When the reaction Hf(NMe2)4 → C8H23HfN4* + H* (by C-H scission; Hf(NMe2)4 = tetrakis(dimethylamido)hafnium) at a full inhibitor layer of butanal (bound by butanal → C4H7O* + ½ H2; 4.0 per nm²) on bare W(110) (1.48 nm² cell) is calculated with r2SCAN+rVV10 (remark: not checked against measurements; a product has no bond to the surface, and might desorb), the reaction energy to the adsorbed products, relative to the separated reactants is -0.09 eV. When a Zn atom (bonded to 4 O; 3.77 Å from the defect) at an O vacancy (charge 0; the missing O was bonded to 1 Ga and 2 Zn; nearest metals Ga at 1.5 Å, Zn at 1.6 Å, Zn at 2.0 Å, Ga at 3.1 Å and Zn at 3.6 Å) in amorphous Ga-Zn oxide (Ga:Zn = 1:2) is calculated with HSE06 on r2SCAN geometries (remark: such values missed their lab check; a learned potential made the glass), the ⁶⁷Zn NQCC (C_Q) is 25.4 MHz. We ran RPBE//rev-vdW-DF2 on SiHN(C(CH3)(NCH(CH3)2))(CH(CH3)2)* → SiN(C(CH3)(NCH(CH3)2))(CH(CH3)2)* + H* on Co(0001) and found that its intrinsic activation energy of the surface step, from the adsorbed reactant is 1.58 eV. We ran binary-encounter-Bethe (BEB) theory on Hartree-Fock orbitals with an ωB97M-V threshold on gaseous AgCl(CNMe) (name: chloro(methyl isocyanide)silver) (remark: not checked against measurements; Hartree-Fock's electronic state may differ from DFT's) and found that its Maxwellian electron-impact ionization rate coefficient at Te = 2 eV is 5.9e-16 m³/s, its Maxwellian electron-impact ionization rate coefficient at Te = 3 eV is 4e-15 m³/s, its Maxwellian electron-impact ionization rate coefficient at Te = 5 eV is 2.2e-14 m³/s and its Maxwellian electron-impact ionization rate coefficient at Te = 10 eV is 1e-13 m³/s. When wurtzite AlN (stress-free) is calculated with r2SCAN+rVV10, the low-frequency dielectric constant for E ⊥ c, clamped cell is 7.74 and the static dielectric constant along c at fixed strain is 9.15. When the gas-phase dissociative electron attachment e⁻ + (SiMe2OMe)2O → CH3Si(O)(CH3)OSi(CH3)2OCH3⁻ + CH3 (parent molecule: 1,3-dimethoxytetramethyldisiloxane) is calculated with B2GP-PLYP-D3(BJ)//ωB97X-D3(BJ) (remark: not checked against measurements), the reaction threshold energy from thermochemistry at 0 K is 0.52 eV. We ran scalar-relativistic Hartree-Fock on an isolated neutral Ca–In atom pair (lowest-lying state found, classical elastic scattering, repulsive part of the interaction, vs. relative kinetic energy) (remark: not checked against measurements) and found that its transport cross-section σtr at E = 100 eV is 4.68 Å², its transport cross-section σtr at E = 300 eV is 2.70 Å², its transport cross-section σtr at E = 1000 eV is 1.41 Å² and its transport cross-section σtr at E = 3000 eV is 0.702 Å². We ran ωB97M-V/C-PCM//B3LYP-D4 on the aqueous-phase reaction between HOCl and SiH(OSiH3)3 forming HCl and Si(OH)(OSiH3)3 (1 M undissociated species in pure water, implicit solvent only) (remark: checked against only a few measurements) and found that its ΔG_rxn at 25 °C is -358.8 kJ mol⁻¹. We ran r2SCAN+rVV10 on the reaction BH3(g) → BH2* + H* (dissociative adsorption) at the two atoms of one dimer (bare Ge and bare Ge) on clean Si(001)-(2×1) capped with a single atomic layer of Ge (2.36 nm² surface cell) and found that its zero-point vibrational energy (ZPVE) correction to the barrier height, measured from the adsorbed state is -0.05 eV, its change in the transition-state energy on including ZPE, versus separated reactants is 0.04 eV, its ZPE(adsorbed state before reaction) − ZPE(separated reactants) is 0.09 eV and its zero-point correction to ΔE_rxn, from the separated reactants to the product is 0.06 eV. We ran r2SCAN on an O atom (bonded to 2 In, 1 Ga and 1 Zn; 3.49 Å from the defect) at interstitial H (charge -1; as H on metal; nearest metals In at 1.9 Å, In at 2.0 Å, Ga at 2.8 Å, Ga at 3.0 Å and In at 3.5 Å) in amorphous In-Ga-Zn-O (In:Ga:Zn = 3:2:1) (remark: not checked against measurements; a learned potential made the glass; the structure isn't a minimum in HSE06; usually not the lowest form at this charge; without the cell's charged background, about 0.2 eV higher per unit of positive charge; with the core hole its sign may differ) and found that its O 1s binding energy shift without final-state effects, relative to the O average in the defect-free film is -0.33 eV and its initial-state chemical shift of the O 1s XPS binding energy from the same atom's defect-free value is 0.06 eV. When Rb3Cu8Se6 in C2/m (r2SCAN-relaxed structure, b < c < a) is calculated with LAK + Boltzmann transport with a constant mean free path (remark: the same calculation in r2SCAN missed its lab check; so anisotropic that a polycrystal's value can lie far from the mean), the nH(295 K) from the magnitude of the mean Hall coefficient is 1.05 ×10²² cm⁻³ and the μH/λ at 295 K (mean free path λ in nm) is 1.08 cm2/V·s. We ran HSE06 ΔSCF on r2SCAN geometries on an O atom (neighbours Ga at 1.87 Å (which has 4 O), Zn at 1.97 Å (4 O), Zn at 2.00 Å (4 O), In at 2.20 Å (6 O)) in non-crystalline InGaZnO4 formed by cooling at 3 kelvin per picosecond (defect-free quenched configuration #7) (remark: not checked against measurements; a learned potential made the glass) and found that its XPS chemical shift ΔEb of the O 1s level relative to its mean in the defect-free film is 0.32 eV. We ran r2SCAN+rVV10 on a surface O atom (bonded to H and 2 Zn; accepting an H bond from O; 0.2 Å above the adsorbate-free surface's top heavy atom) beside reacted acetic acid (split into C2H3O2 (on Zn) and H (on O)) on hydroxylated wurtzite ZnO(0001) (5.6 bridging OH/nm²) (adsorbed at an areal density of 0.92/nm²) (remark: the slab has an unscreened polarization field; other products may be lower) and found that its internuclear distance of the oxygen-hydrogen bond is 0.96 Å, its shortest O–Zn bond length is 2.08 Å, its maximum O–Zn bond length is 2.12 Å and its d(H···A) of the H-bond accepted from O is 1.84 Å. We ran B2GP-PLYP-D3(BJ)//ωB97X-D3(BJ) on the unimolecular gas-phase decomposition of BCl3(PH3) to BCl3 + PH3 (remark: not checked against measurements) and found that its BDE(0 K) is 0.27 eV. When the aqueous conversion of [Zn(C3H5NO2S)(H2O)2] (distorted trigonal bipyramidal, singlet, ligand bound by 1 amine N, 1 carboxyl O and 1 thiol S) to [Zn(C3H5NO2S)(H2O)3] (trigonal bipyramidal, singlet, ligand bound by 1 amine N and 1 thiol S) (balanced by liquid water; ligand, in any protonation state: L-cysteinate) is calculated with PBE0-D3(BJ)/SMD//B3LYP-D4 with no outer waters (remark: not checked against measurements), the standard Gibbs free energy change at 25 °C is 8.3 kJ mol⁻¹. We ran r2SCAN+rVV10//rev-vdW-DF2 on atomic I adsorbed on Si/Ti-terminated C54-TiSi2(131) (axes a < b < c) (remark: the same calculation in rev-vdW-DF2 missed its lab check) and found that its adsorption energy E_ads (negative = bound) is -3.24 eV and its formation energy relative to HI(g) and H2(g) is -2.15 eV.